r2SCAN+rVV10 predicts that zinc blende Zn0.67Mg0.33O doped with Sc on 8.33% of cation sites, charge-compensated by cation vacancies on 4.17% of cation sites (fully relaxed, single Zn26Mg16Sc4O48 SQS) (remark: not checked against measurements) has an energy difference from the wurtzite phase, E − E_wurtzite of 61.6 meV per formula unit.